We ran DFT-r2SCAN on L21 TiMnCo2 and found that its magnetization M is 1.3 Bohr magnetons per atom. We ran DFT-r2SCAN on Mg3Pt3Au2Be [P-62m] and found that its magnetization M is 0.0 Bohr magnetons per atom. We ran DFT-HSE06 on Mg2In3S6 [#1] and found that its magnetization M is 0.0 Bohr magnetons per atom. We ran r2SCAN+U+rVV10 on copper(II) chromate [#2] (remark: the magnetic order is undecided) and found that its magnetization M is 0.1 Bohr magnetons per atom. We ran r2SCAN+rVV10 on cesium hexafluorotantalate [#148] and found that its magnetization M is 0.0 Bohr magnetons per atom. When MoFeAs2 [Pnma] is calculated with DFT-r2SCAN, the magnetization M is 0.0 Bohr magnetons per atom. We ran DFT-r2SCAN on LiCa3YMg3SeS7 [#6] and found that its magnetization M is 0.0 Bohr magnetons per atom. We ran r2SCAN+rVV10 on Zn2SI2 [P-3m1] and found that its magnetization M is 0.0 Bohr magnetons per atom. When CsTlSrPbF6 [#63] is calculated with PBE0, the magnetization M is 0.0 Bohr magnetons per atom. When NaInGeSe4 [#82] is calculated with r2SCAN+rVV10, the magnetization M is 0.0 Bohr magnetons per atom. We ran r2SCAN+rVV10 on YHf2O5Cl [P21/c] and found that its magnetization M is 0.0 Bohr magnetons per atom. When Cs16W7O29 [#1] is calculated with DFT-r2SCAN, the magnetization M is 0.0 Bohr magnetons per atom. We ran DFT-r2SCAN on ilmenite-type sodium bismuthate and found that its magnetization M is 0.0 Bohr magnetons per atom. We ran DFT-r2SCAN on KTaB2O6 [Pna21] and found that its magnetization M is 0.0 Bohr magnetons per atom. We ran DFT-r2SCAN on strontium sulfate [#88] and found that its magnetization M is 0.0 Bohr magnetons per atom. When K6NaLiSi8 [P213] is calculated with DFT-HSE06, the magnetization M is 0.0 Bohr magnetons per atom. When Al2Zr2P2F7 [#139] is calculated with DFT-r2SCAN, the magnetization M is 0.0 Bohr magnetons per atom. When luzonite-type In3GaAs4 [P-43m] is calculated with r2SCAN+rVV10, the magnetization M is 0.0 Bohr magnetons per atom. When Ca9W2O9 [I4/mmm] is calculated with DFT-r2SCAN, the magnetization M is 0.0 Bohr magnetons per atom. When KSiON [#19] is calculated with DFT-r2SCAN, the magnetization M is 0.0 Bohr magnetons per atom. We ran DFT-PBEsol on TaFe2Cu3 [#191] and found that its magnetization M is 0.0 Bohr magnetons per atom. When arsenic pentoxide [#14] is calculated with DFT-r2SCAN, the magnetization M is 0.0 Bohr magnetons per atom. When BaCaPd4Si4 [#51] is calculated with DFT-r2SCAN, the magnetization M is 0.0 Bohr magnetons per atom. When Cd2SiS4 [#62] is calculated with DFT-r2SCAN, the magnetization M is 0.0 Bohr magnetons per atom. When Li2Ta3N4 [#194] is calculated with DFT-r2SCAN, the magnetization M is 0.0 Bohr magnetons per atom. When NaNbO2 [#187] is calculated with DFT-r2SCAN, the magnetization M is 0.0 Bohr magnetons per atom. When Ni4GeSi [#31] is calculated with revTPSS, the magnetization M is 0.0 Bohr magnetons per atom. We ran DFT-r2SCAN on NiPd3GeSb3 [#6] and found that its magnetization M is 0.0 Bohr magnetons per atom. We ran rev-vdW-DF2 on copper gallium diselenide [#10] and found that its magnetization M is 0.0 Bohr magnetons per atom. When SrRuSi [P4/nmm] is calculated with r2SCAN+rVV10, the magnetization M is 0.0 Bohr magnetons per atom. We ran r2SCAN+U+rVV10 on Li2CoO2 [#164] and found that its magnetization M is 0.0 Bohr magnetons per atom. When NbSn2 [#70] is calculated with DFT-r2SCAN, the magnetization M is 0.0 Bohr magnetons per atom.